Crystal, Space group, Theory, Remark, Hole conductivity effective mass (directional harmonic mean) [m_e]
Sr2AgCuO4, C2/m, DFT-PBEsol, doubtful, 0.785
B1 Bi1 Ca3 O3, #194, r2SCAN+D4, -, 0.543